RPBE predicts that aluminium diboride in P6/mmm, #191 (compare: mixture) has a band gap in RPBE of 0.00 eV.

RPBE gives Pd2PtAl6 in P-3m1 (compare: elements) a band gap in RPBE of 0.00 eV.